Computed values

## α-cristobalite SiO2(101) surface with 4.9 single silanol groups per nm², band of the bend of OH bonded to Hf and Si (mixed with the bend of OH bonded to Si; motion of the slab's own bonds; the higher in wavenumber of 2 such; 2 modes per cell) at the reacting site before the step Hf-O-H* + SiCl4 → Hf-O-SiCl3* + HCl (earlier: HfCl4 binds at O-H and loses Cl as HCl, then H2O replaces the grafted group's Cl with OH, releasing HCl (three times)), cell area 1.6 nm²
r²SCAN+rVV10 results
relative contribution of the named vibration to the band: 41 %

## Si(100)-(2×1) with the dangling bond of each dimer atom saturated by H, band of the rock of CH3 bonded to Si (mixed with the antisymmetric Si-C stretch of CH3 bonded to Si; the 3rd highest in wavenumber of 3 such; 3 modes per cell) at the reacting site after the step Si-H* + SiMe3Cl → Si-SiMe3* + HCl, cell area 1.2 nm²
r²SCAN+rVV10 results
remark: the product may have lower forms
relative contribution of the named vibration to the band: 67 %

## β-Si3N4(0001) with 6.0 NH2 and 6.0 NH per nm², band of the bend of NH bonded to two Si (the 4th highest in wavenumber of 4 such; one mode per cell) at the reacting site after the step N-HfCl3* + NH3 → N-HfCl2(NH2)* + HCl (earlier: HfCl4 binds at N-H and loses Cl as HCl), 1.5 nm² cell
r²SCAN+rVV10 results
remark: the product may have lower forms; less sure, as it couples to atoms that were held
relative contribution of the named vibration to the band: 57 %

## HfO2(-111) (monoclinic, clean surface), band of the rock of CH3 bonded to Si (mixed with the antisymmetric Si-C stretch of CH3 bonded to Si; the 3rd highest in wavenumber of 3 such; 3 modes per cell) at the reacting site after the step SiMe3(NMe2) → SiMe3* + NMe2*, cell area 1.3 nm²
r²SCAN+rVV10 results
remark: the product may have lower forms
relative contribution of the named vibration to the band: 67 %